initially bare amorphous InGaZnO₄ surface at an adsorbed HCl coverage of 6.0 nm⁻², A = 1.16 nm² per surface cell by r2SCAN+rVV10 (remark: a rebuilt layer, which a real surface needn't reach; one patch of a glass that a learned potential made) -> number of back bonds broken in the simulation cell 8
C(100)-(2×1):H diamond, one H per dimer atom, loaded with 3.0 adsorbed HF per nm², A = 1.01 nm² per surface cell by r2SCAN+rVV10 (remark: a rebuilt layer, which a real surface needn't reach) -> number of back bonds broken in the simulation cell 1
GaN (10-10) slab with every top Ga bonded to one NH₂ and every top N to one H, after swapping 4.1 NH₂/nm² for Br, A = 0.99 nm² per surface cell by r2SCAN+rVV10 -> number of back bonds broken in the simulation cell 0
H adsorbed on clean Nb(110), coverage 19.6 nm⁻², A = 0.92 nm² per surface cell by r2SCAN+rVV10 -> number of back bonds broken in the simulation cell 0